Computed values

tetragonal Ge1 N2 Sr1 [I-42d]; vdW-DF-cx (remark: doubtful: it includes the strain energy of another functional's geometry); formation energy -0.85 eV/atom
tetragonal Hf1 Rh1 Sc1 Zn1 [P4mm]; optPBE-vdW (remark: doubtful: it includes the strain energy of another functional's geometry); formation energy -0.62 eV/atom